Simulation summary

regular Si-N bond near the interface of Si3N4 on the polar faces of GaN, 1.1 Å into the amorphous Si3N4 from interface 2, the N face, (000-1), of GaN against Si3N4, total charge 0, reaction: Si-N + H2O → Si-OH + H-N / HISS (remark: one path at one site in one model; the bonds that change differ from those named; an end point may not be fully relaxed; may include a change elsewhere in the stack; a higher saddle may be missing; more than one step, with one saddle converged; the path dips below its end; not checked against measurements) / ETS − EFS 1.98 eV
noncrystalline SiO2 with a surface Si-CH3 concentration of 4.1 per nm², reaction SiMe3(NMe2) → SiMe3* + NMe2* (opening one of the surface's Si-O bonds; SiMe3(NMe2) = (dimethylamino)trimethylsilane), 1.45 nm² surface unit cell / r2SCAN+rVV10 (remark: may include the release of crowding strain; one patch of a glass that a learned potential made; the slab may have a lower form) / length of the Si-O bond created by the reaction, measured in the product 1.67 Å / length of the N-Si bond created by the reaction, measured in the product 1.73 Å
P42/nmc-phase HfO2 whose cation sites are 12.5% La and whose O sites are 3.12% vacant, the vacancies compensating the dopant, fully relaxed, single Hf28La4O62 SQS / DFT (LDA) (remark: not checked against measurements; the tetragonal cell is distorted, and is tetragonal only on average; nearer to cubic than to tetragonal) / shortest edge length of the pseudo-cubic unit cell 5.081 Å / middle pseudocubic lattice parameter 5.084 Å / pseudocubic long-axis length 5.133 Å
bare rutile TiO2(110), reaction Ti* + SiF4(g) → [1 Si in Ti's place]* + TiF4(g) at a top Ti atom (originally bonded to 5 O), 1.15 nm² cell / RPBE//r2SCAN+rVV10 (remark: not checked against measurements; sensitive to the slab's thickness) / conversion reaction energy 0.49 eV
zinc-blende Ge0.5Si0.5, Ga atom occupying a Si lattice site (Ga_Si) / DFT-HSE06 (remark: may be too deep; not checked against measurements) / (1-/0) acceptor level above the valence band 0.15 eV / (1-/0) acceptor level below the conduction band 0.94 eV
SiH4(ads) on NiSi(111) (Ni/Si-terminated, precovered with Cp at 1.9 × 10¹⁴ cm⁻²), 1.54 nm² surface supercell / rev-vdW-DF2 / Bader charge on the adsorbate (net) -0.03 e / work-function difference between the surface with and without the adsorbate 0.17 eV / upper end of the adsorbate's harmonic vibrational spectrum 2176 cm⁻¹
0°-aligned PtSe2-on-ZrS2 heterobilayer shifting laterally from AbC AbC to AbC BcA registry, stacking listed bottom to top, anions in uppercase, layers strained to a common in-plane lattice constant / HSE06-D3(BJ) on r2SCAN+rVV10 geometries (remark: not checked against measurements) / change in electrostatic potential difference across the slab (vacuum above minus vacuum below) 65.5 mV / switchable out-of-plane polarization P_2D (half the absolute change in dipole per area) 0.290 pC/m
sinoite (Si2ON2), W atom occupying a Si lattice site (W_Si) / DFT-r2SCAN (remark: the spin is unsure) / unpaired electron count at charge +2 0.0 / unpaired electron count at charge +1 1 / unpaired electron count at charge 0 2 / unpaired electron count at charge -1 1 / W local moment for q = +1 (PAW sphere) 0.81 Bohr magnetons / W local moment for q = 0 (PAW sphere) 1.62 Bohr magnetons
Cu_1 on Ru(10-10) / RPBE (remark: the same calculation in r2SCAN+rVV10 missed its lab check on barriers; the program warned about an electronic state; the slab's magnetism may be an artefact) / adatom migration barrier for hopping in the most favorable direction 0.250 eV / adatom migration barrier for hopping in the second most favourable direction 0.650 eV
β-Si3N4(0001) functionalized with 6.0 NH2 and 6.0 NH per square nanometer, reaction N-SiH2I* + H → N-SiH2* + HI (ligand's removal by a hydrogen atom; following N-H* + SiH2I2 → N-SiH2I* + HI; the grafted Si is bonded to one NH of the surface), 1.50 nm² surface cell / HSE06-D3(BJ)//r2SCAN+rVV10 (remark: the saddle may be that of another motion) / calculated thin-slab band gap including surface states at the transition state 2.54 eV
Ge–H bond-breaking reaction between the HF2⁻ anion and the Ge model cluster Ge(GeH3)(OH)2-H with water as solvent, with 3 extra explicit water molecules and 1 M etchant, via a direct route with no adduct, other than the lowest route identified / ωB97M-V/C-PCM//B3LYP-D4 (remark: this method missed its lab check; ωB97M-V's barriers for Ge and SiGe are far above those from measured etch rates) / ΔG‡ at 25 °C (maximum rise in G from the reactants or any prior minimum) 116.5 kJ mol⁻¹
surface reaction BH2N(C(CH3)(NCH3))(CH3)(ads) → BHN(C(CH3)(NCH3))(CH3)(ads) + H(ads) on Cu(111) / harmonic transition-state theory on RPBE//rev-vdW-DF2 (remark: the reactant is unbound in this method, so this means little) / log10 kf(200 °C) in s⁻¹ 8.0 / log10 kf(300 °C) in s⁻¹ 8.9 / log10 kf(400 °C) in s⁻¹ 9.6
the gas-phase dissociation TaO2Br⁺ → TaOBr + O⁺ / ωB97M-V//ωB97X-D3(BJ) (remark: not checked against measurements; a ground state's spin is unsure) / ΔE_diss(0 K) 10.27 eV
180° DW on (010) in o-Zr0.750Ce0.250O2 (Pca21), tetragonal distortion pattern reversed across the wall, polar layers aligned, Pbca-like at the wall, single random configuration of 168 sites / r2SCAN on r2SCAN+rVV10 geometries (remark: not checked against measurements) / DW energy 15 mJ/m² / mean barrier for the wall to move one step, held flat (with oxygen crossing the cation plane) 317 mJ/m²
rutile SnO2 (P4_2/mnm), H interstitial defect (H_i), charge state +1 / DFT-PBEsol / distance between H and its nearest Sn neighbour 2.44 Å / H–Sn stretching force constant for the nearest Sn atom 2.4 eV/Å² / H–O distance (5th to 6th nearest O atoms) 2.50 Å / H–O stretching force constant for the 5th to 6th nearest O atoms -0.4 eV/Å² / hydrogen–tin separation for the 2nd through 4th closest neighboring tin atoms 2.63 Å / H–Sn stretching force constant for the 2nd to 4th nearest Sn atoms 1.7 eV/Å²
clean TiN(100) surface, surface Ti atom (bonded to 5 N, and to F of the adsorbate; level with the adsorbate-free surface's top heavy atom; one of 4 alike) beside intact adsorbed MoF6, surface concentration Γ = 0.86 nm⁻² / RPBE ΔSCF on r2SCAN+rVV10 geometries (remark: its lab check passed, but had no case like this) / EB(Ti 2p3/2) − EB(substrate Ti 2p3/2) 0.20 eV
surface reaction cyclo[CH(SiCl2)CHCHCHCH](ads) → cyclo[CH(SiCl)CHCHCHCH](ads) + Cl(ads) on MnP-type RhSi(011) (Si termination, b < a < c setting) / RPBE//rev-vdW-DF2 / activation energy from the adsorbed reactant 0.31 eV
the reaction Co(CH2CHCH2)* → Co(CH2CHCH)* + H* on Al/Co-terminated CoAl(110) / harmonic transition-state theory on RPBE//rev-vdW-DF2 / log₁₀(k_−1/s⁻¹), reverse step, per site with θ = 1 for each reacting adsorbate, T = 300 °C 9.8
amorphous In-Ga-Zn-O (In:Ga:Zn = 2:1:1), In atom (bonded to 5 O; 3.83 Å from the defect) at an O vacancy holding one H (charge +1; as H on metal; the missing O was bonded to 1 In, 1 Ga and 1 Zn; nearest metals Ga at 1.7 Å, Zn at 2.1 Å, In at 2.1 Å, In at 3.6 Å and In at 3.8 Å) / HSE06 on r2SCAN geometries (remark: such values missed their lab check, which had only other elements; a learned potential made the glass) / QCC C_Q for In-115 -246 MHz
bare Co(0001), reaction HfCl4 → HfCl3* + Cl* at a full inhibitor layer of acetic acid (bound by AcOH → C2H3O2* + ½ H2; 6.8 per nm²), 1.47 nm² cell / r2SCAN+rVV10 (remark: not checked against measurements; from a constrained structure, not a true saddle; the inhibitors move aside, over an unknown barrier; the top may be a constrained point on the way into the layer) / transition-state energy relative to the separated reactants 0.09 eV / increase in TS energy caused by the inhibitor, relative to the uninhibited surface, each at its best site 2.16 eV
single Zr vacancy in a freestanding 1T-ZrS2 monolayer / dielectric-dependent range-separated hybrid r2SCAN (remark: one charge is never the lowest in HSE06 (negative U); such values missed their lab check) / (1+/2+) double donor level above the valence band 0.98 eV / (1+/2+) double donor level below the conduction band 1.88 eV / vacuum-referenced (+2/+1) charge transition level -6.53 eV / (0/1+) donor level above the valence band 0.60 eV / (0/1+) donor level below the conduction band 2.26 eV / vacuum-referenced (+1/0) charge transition level -6.91 eV
tin-doped HfO2, monoclinic P21/c polymorph, 6.25% cation-site doping, polar-phase (001) in-plane lattice, ε∥ = -2%, this phase in its lowest-energy epitaxial orientation, single quasirandom Hf30Sn2O64 supercell / HSE06 on r2SCAN+rVV10 geometries (remark: not checked against measurements) / calculated VBM–CBM gap (counting any defect levels) 5.6 eV
4H-SiC (P63mc) with a substitutional Ga concentration of 1.3×10²¹/cm³ (2.78% of Si lattice sites), dopants: neutral and periodic, site: hexagonal, neighbors: 4 C, lattice: undoped r2SCAN, site symmetry: 3m, SOC: off / LAK on r2SCAN geometries (remark: not checked against measurements; another form is close in energy, and other methods may prefer it) / dopant-induced energy shift of the lowest-lying state split from the valence-band edge -0.355 eV / spectral weight of the lowest VBM-derived level 20 % / shift caused by doping in the second lowest of the levels split from the top of the valence band 0.172 eV / spectral weight of the second-lowest VBM-derived level 78 %
Zr4Al3 (P6/mmm) / r2SCAN+rVV10//rev-vdW-DF2 (remark: not checked against measurements) / formation free energy at 200 °C including harmonic vibrational contributions -0.498 eV atom⁻¹ / formation free energy at 300 °C including harmonic vibrational contributions -0.492 eV atom⁻¹ / formation free energy at 400 °C including harmonic vibrational contributions -0.486 eV atom⁻¹